First-principles data

| formula | symmetry | system | method | remark | result |
|---|---|---|---|---|---|
| HfSnS4 | P21/m | - | PBEsol | - | directionally averaged hole effective mass (harmonic mean) 0.905 mₑ |
| Sr6MgAg | I4/mmm | (100) surface, 11.4 Å film | PBEsol | doubtful | density of states N(E) averaged over approximately E_F ± 0.2 eV 1.073 states/eV per atom |
| Sc4BBi2 | I4/mmm | - | LDA | doubtful: it includes the strain energy of another functional's geometry | heat of formation -0.70 eV per atom |
| Rb3KCu2P2 | Pm | neutral rubidium vacancy (site 3 of 3), 32-atom cell | r²SCAN | - | mean radial shift ⟨Δr⟩ of the defect's first neighbours (negative if inward) -0.082 Å; maximum host-atom displacement 0.738 Å |
| CaFeIrP2 | I-4m2 | (100) surface, 5.8 Å film | LDA | doubtful: it includes the strain energy of another functional's geometry | γ_surf 1.99 J m⁻² |
| α-cristobalite BeF2 | - | (001) surface, 8.3 Å film | LDA | doubtful: it includes the strain energy of another functional's geometry | γ_surf 0.87 J m⁻² |
| V2WSi2 | P4/mbm | (100) surface, 9.7 Å film | LDA | - | density of states N(E) averaged over approximately E_F ± 0.2 eV 0.770 states/eV per atom |
| TiVZn4 | P4/mmm | (110) surface, 5.8 Å film | PBEsol | - | density of states N(E) averaged over approximately E_F ± 0.2 eV 0.867 states/eV per atom |
| Fe3Co3Pt | I4mm | - | EV93 | - | density of states N(E) averaged over approximately E_F ± 0.4 eV 0.744 states/eV per atom; degree of spin polarisation around E_F -59.54 %; largest on-site spin moment 2.817 μB |
| TaWN2 | P3m1 | (11-20) surface, 7.5 Å film | HSE03 | - | E_vac − E_VBM 3.81 eV |
| ZrTi2SiO8 | Cmmm | - | r2SCAN0 | - | calculated widest gap in the density of states around E_F 4.500 eV; calculated ε(lowest unoccupied) − ε(highest occupied) 4.500 eV |
| Hf2TiVN4 | R-3m | (11-20) surface, 4.6 Å film | PBEsol | - | density of states N(E) averaged over approximately E_F ± 0.2 eV 0.619 states/eV per atom |
| Zr2PtGe | P21/m | - | HISS | - | density of states N(E) averaged over approximately E_F ± 0.2 eV 0.490 states/eV per atom |
| GaAl5N6 | P3m1 | neutral N vacancy (site 6 of 6), 48-atom cell, from the pure elements | PET-OMat-S+D3(BJ) (machine-learned potential) | - | E_f 4.78 eV |
| HfZr2Co3 | P-3m1 | substitutional scandium impurity at the zirconium site (site 1 of 3), 1 in 12 | PBEsol | doubtful | density of states N(E) averaged over approximately E_F ± 0.4 eV 0.956 states/eV per atom; degree of spin polarisation around E_F 1.42 %; net spin magnetisation per cell 0.376 μB; largest on-site spin moment 0.674 μB |
| Rb3CrH6 | Fm-3m | - | r2SCAN+rVV10 | - | largest on-site spin moment 2.348 μB |
| In4PAs3 | Pmn21 | (110) surface, 8.3 Å film | HSE06 | - | E_vac − E_VBM 5.19 eV |
| Hf2Co12Si7 | P-6 | neutral cobalt vacancy (11-fold site), 42-atom cell, from the pure elements | r2SCAN+rVV10 | doubtful: it includes the strain energy of another functional's geometry | E_f 0.91 eV |
| Nb6PtAl | Pm-3 | - | r2SCAN+SOC | - | density of states N(E) averaged over approximately E_F ± 0.4 eV 1.112 states/eV per atom |
| Na2SiTeO6 | R3 | substitutional vanadium impurity at the tellurium site, 1 in 4 | r²SCAN | doubtful: two programs disagree under PBEsol | substitution energy -2.38 eV |
| CdHgZn3Se5 | Imm2 | (100) surface, 6.2 Å film | HSE03 | - | calculated band gap 1.95 eV |
| MgSiPAs | - | (010)-oriented film, about 8 Å thick ({110} on the underlying tetragonal axes), with Sb for the outermost As | HSE06 | - | calculated direct gap E_g,dir 1.424 eV |
| Sc4Pd2CuIn | R-3m | (10-10) surface, 4.1 Å film | HSE06 | - | density of states N(E) averaged over approximately E_F ± 0.2 eV 0.720 states/eV per atom |
| RbNbCl6 | R-3m | Se substituting for Cl, 1 in 24 | HSE06 | - | calculated widest gap in the density of states around E_F 1.935 eV; calculated ε(lowest unoccupied) − ε(highest occupied) 1.935 eV; net spin magnetisation per cell 1 μB; largest on-site spin moment 0.540 μB |